First-principles data

With GGA-PBEsol, we obtain for the polar Pca2₁ phase of ZrO₂ with 6.25 cat.% La and compensating vacancies on 1.56% of O sites (epitaxial constraint: polar phase (001), biaxial strain -1%, orientation of lowest energy for this phase, 1 SQS, Zr₃₀La₂O₆₃) (remark: not checked against measurements) an energy relative to the polar o-phase (Pca2_1) film of 0.0 meV per formula unit. With LDA, we obtain for antipolar orthorhombic (Pbca) HfO2 with La on 12.5% of the cation sites and compensating vacancies on 3.12% of the O sites (clamped to the polar phase's (111) plane at 0% biaxial strain, in its own lowest orientation, one quasi-random Hf28La4O62 cell) (remark: not checked against measurements) an energy relative to the polar o-phase (Pca2_1) film of -2.6 meV per formula unit. With r2SCAN+rVV10, we obtain for antiferroelectric orthorhombic (Pbca) ZrO₂ doped with nitrogen at 3.12% of the anion sites and compensated by vacancies at 1.56% of the oxygen sites (epitaxially matched to polar-phase (001) at +2% in-plane biaxial strain, oriented to minimize its own energy, Zr₃₂O₆₁N₂ cell) (remark: not checked against measurements) an energy relative to the polar o-phase (Pca2_1) film of -21.4 meV per formula unit. Calculations on HfO₂ in the tetragonal P42/nmc structure with Er replacing 6.25% of the cations, charge-balanced by vacancies on 1.56% of the O sites (epitaxial constraint: polar phase (111), biaxial strain 0%, orientation of lowest energy for this phase, 1 SQS, Hf₃₀Er₂O₆₃) with HSE06 on r2SCAN+rVV10 geometries (remark: the same calculation in r2SCAN+rVV10 missed its lab check; the tetragonal cell is distorted, and is tetragonal only on average) yield an energy relative to the polar o-phase (Pca2_1) film of 36.9 meV per formula unit.